Sr8Cr7TeO32 (P1) by r2SCAN => net magnetic moment μ 0.00 μB per atom
monoclinic Ga16Sn7OsO32(0 1 0) (Cm, No. 8) by r2SCAN => surface energy γ 0.77 J m⁻²
Mg4ZrN4 (P-1), interstitial Ag by r2SCAN => E_bind (single Ag interstitial) -3.67 eV
tetragonal ordered Ba0.5Sr0.5TiO3 (I4mm, No. 107) by the study of doping limits (r2SCAN, against HSE06's band edges) => upper limit of the Fermi level under n-type doping, measured down from the CBM -1.10 eV, p-type Fermi level limit above Ev 0.97 eV